First-principles data

polar orthorhombic HfO2 (Pca2_1, #29), (Zr_Hf–C_O) defect complex, charge +1, spin 1/2, on the O site with 4 Hf at a mean 2.18 Å, about C1 symmetry, nucleus: O with 1 C at 1.43 Å, 3 Hf at 2.13 to 2.74 Å and 1 Zr at 2.18 Å, 1.43 Å from the atom with the most spin by DD-PBE0 on HSE06 geometries (remark: the electron may be partly the host's own) → isotropic ¹⁷O hyperfine coupling a -11.0 MHz, axial ¹⁷O hyperfine coupling b (A∥ = a + 2b) -18.5 MHz, quadrupole coupling eQVzz/h of ¹⁷O -7.86 MHz, net spin on the atom (in its Voronoi cell) 0.104 electrons
rutile GeO2 (P42/mnm), Ga on Ge's site, charge 0, spin 1/2, about Cs symmetry, nucleus: O with 3 Ge at 1.86 to 1.92 Å, 2.66 Å from the atom with the most spin, mean of 2 alike by PBEsol on HSE06 geometries → isotropic ¹⁷O hyperfine coupling a -1.08 MHz, axial ¹⁷O hyperfine coupling b (A∥ = a + 2b) -4.68 MHz, quadrupole coupling eQVzz/h of ¹⁷O 7.24 MHz, net spin on the atom (in its Voronoi cell) 0.027 electrons
alpha-Al2O3 (R-3c, #167), (V_O–Ca_Al) defect complex, charge 0, spin 1/2, about C1 symmetry, nucleus: O with 4 Al at 1.87 to 1.98 Å, 3.28 Å from the atom with the most spin by DD-PBE0 on HSE06 geometries → isotropic ¹⁷O hyperfine coupling a -38.6 MHz, axial ¹⁷O hyperfine coupling b (A∥ = a + 2b) -6.39 MHz, quadrupole coupling eQVzz/h of ¹⁷O 2.24 MHz, net spin on the atom (in its Voronoi cell) 0.055 electrons
monoclinic ZrO2 (P21/c), Ti on Zr's site next to interstitial O, charge +1, spin 1/2, about C1 symmetry, nucleus: O with 1 O at 1.35 Å and 3 Zr at 2.20 to 2.78 Å, part of the defect and with the most spin by PBEsol on HSE06 geometries → isotropic ¹⁷O hyperfine coupling a -21.3 MHz, axial ¹⁷O hyperfine coupling b (A∥ = a + 2b) -81.8 MHz, net spin on the atom (in its Voronoi cell) 0.452 electrons
α-quartz SiO2 (P3_221, #154), (Cu_i–Hf_Si) defect complex, charge 0, spin 1/2, about C1 symmetry, nucleus: O with 2 Si at 1.63 to 1.64 Å and 1 Cu at 2.14 Å, 2.14 Å from the atom with the most spin by DD-PBE0 on HSE06 geometries (remark: this charge is never the stable one) → isotropic ¹⁷O hyperfine coupling a -23.1 MHz, axial ¹⁷O hyperfine coupling b (A∥ = a + 2b) -1.98 MHz, quadrupole coupling eQVzz/h of ¹⁷O -5.31 MHz, net spin on the atom (in its Voronoi cell) 0.017 electrons
MgO (Fm-3m), F on O's site next to Ti on Mg's site, charge 0, spin 3/2, about Cs symmetry, nucleus: O with 5 Mg at 2.00 to 2.11 Å and 1 Ti at 2.22 Å, 2.22 Å from the atom with the most spin, mean of 2 alike by r2SCAN on HSE06 geometries (remark: in a test radical the isotropic part was over 25% off the all-electron value) → isotropic ¹⁷O hyperfine coupling a -10.5 MHz, axial ¹⁷O hyperfine coupling b (A∥ = a + 2b) 1.58 MHz
hexagonal La2O3 (P-3m1), N on O's site next to Si on La's site, charge -1, spin 1/2, on the O site with 4 La at a mean 2.39 Å, about C1 symmetry, nucleus: O with 4 La at 2.32 to 2.42 Å, 4.61 Å from the atom with the most spin by r2SCAN on HSE06 geometries (remark: this charge is never the stable one; the cell is far too small for this state; in a test radical the isotropic part was over 25% off the all-electron value) → isotropic ¹⁷O hyperfine coupling a -4.47 MHz, axial ¹⁷O hyperfine coupling b (A∥ = a + 2b) -4.13 MHz
bixbyite Y2O3, (O_i–Ge_Y) defect complex, charge 0, spin 1/2, on the Y site with 6 O at a mean 2.28 Å, about C1 symmetry, nucleus: O with 1 Ge at 1.81 Å and 3 Y at 2.33 to 2.44 Å, 4.92 Å from the atom with the most spin by DD-PBE0 on HSE06 geometries (remark: this charge is never the stable one) → isotropic ¹⁷O hyperfine coupling a -4.04 MHz, axial ¹⁷O hyperfine coupling b (A∥ = a + 2b) -2.49 MHz, quadrupole coupling eQVzz/h of ¹⁷O -4.82 MHz, net spin on the atom (in its Voronoi cell) 0.013 electrons
HfZrO4 (Pc, #7), (O_i–Ta_Hf) defect complex, polar orthorhombic phase, Hf and Zr in alternate (001) planes, charge -2, spin 1/2, about C1 symmetry, nucleus: O with 2 Zr at 2.01 to 2.17 Å and 1 Ta at 2.10 Å, 2.1 Å from the atom with the most spin by HSE06 hybrid DFT → isotropic ¹⁷O hyperfine coupling a 1.16 MHz, axial ¹⁷O hyperfine coupling b (A∥ = a + 2b) -4.54 MHz, quadrupole coupling eQVzz/h of ¹⁷O 2.53 MHz, field-gradient asymmetry η 0.49, net spin on the atom (in its Voronoi cell) 0.043 electrons, net p spin on the atom (in its PAW sphere) 0.009 electrons
Si2N2O (Cmc21), Mn on Si's site, charge -1, spin 2, about C1 symmetry, nucleus: O with 1 Si at 1.60 Å and 1 Mn at 1.81 Å, 1.81 Å from the atom with the most spin by DD-PBE0 on HSE06 geometries → isotropic ¹⁷O hyperfine coupling a -1.81 MHz, axial ¹⁷O hyperfine coupling b (A∥ = a + 2b) 2.56 MHz, quadrupole coupling eQVzz/h of ¹⁷O -3.54 MHz, net spin on the atom (in its Voronoi cell) 0.072 electrons
ZrSiO4 (I4_1/amd, #141), P_Si, charge -2, spin 1/2, about C1 symmetry, nucleus: O with 1 P at 1.66 Å and 2 Zr at 2.10 to 2.22 Å, 1.66 Å from the atom with the most spin by r2SCAN on HSE06 geometries (remark: this charge is never the stable one; in a test radical the isotropic part was over 25% off the all-electron value) → isotropic ¹⁷O hyperfine coupling a -59.4 MHz, axial ¹⁷O hyperfine coupling b (A∥ = a + 2b) -14.4 MHz
rutile TiO2 (P42/mnm), Rh on Ti's site, charge +2, spin 3/2, about C2 symmetry, nucleus: O with 1 Rh at 1.97 Å and 2 Ti at 1.97 to 1.98 Å, 1.97 Å from the atom with the most spin, mean of 2 alike by HSE06 hybrid DFT (remark: the ground state is unsure) → isotropic ¹⁷O hyperfine coupling a -0.37 MHz, axial ¹⁷O hyperfine coupling b (A∥ = a + 2b) -1.51 MHz, quadrupole coupling eQVzz/h of ¹⁷O -6.55 MHz, field-gradient asymmetry η 0.38, net spin on the atom (in its Voronoi cell) 0.023 electrons, net p spin on the atom (in its PAW sphere) 0.016 electrons